DFT results

ordered Sn1.5Ge1.5N4 (space group R-3m) | GGA-PBE | V/N 11.9 Å³ per atom
ZrTi4N5 (space group I4/m) | GFN1-xTB (tight binding) | V/N 9.3 Å³ per atom
ordered In0.5Al0.5N (space group P4/mmm) | PW91 | V/N 11.0 Å³ per atom
ordered W0.5Mo0.5Al5 (space group P312), -1.5% [11-20] uniaxial strain | EAM (force field) | V/N 16.9 Å³ per atom